TaNbC2 (space group R-3m), +1.5% biaxial strain in the (0001) plane | PET-MAD-S 1.6 (machine-learned potential) | average volume per atom: 11.4 A^3/atom
Au7Ag3Sn2Bi3 (space group P3m1), at 4.5 GPa | PBE | average volume per atom: 22.5 A^3/atom
ordered Sn₀.₅Ge₀.₂₅Si₀.₂₅ (space group P4̄m2) | PBEsol | average volume per atom: 27.7 A^3/atom
Cs2PbO3 (space group Cmc21) | PBE | average volume per atom: 23.6 A^3/atom
La₂ScYO₆ (space group P2₁/c) | r2SCAN | average volume per atom: 14.3 A^3/atom
TaCo (space group Pm3̄m) | PBE (remark: not the ground state) | average volume per atom: 14.6 A^3/atom
SrBaTi₂O₆ (space group P4/mmm) | PET-OMat-S (machine-learned potential) | average volume per atom: 12.7 A^3/atom
ordered Cd₀.₇₅Zn₀.₂₅Te (space group Cm) | Stillinger-Weber (force field) | average volume per atom: 32.5 A^3/atom